DFT results

Al17BeFe9 [I4mm] / PBEsol / direction-averaged CLTE (PBEsol, full QHA, T = 300 K): 10.7 ppm/K / fraction of the positive contribution to thermal expansion canceled by modes with negative Grüneisen parameters at 300 K (PBEsol): 0.00 %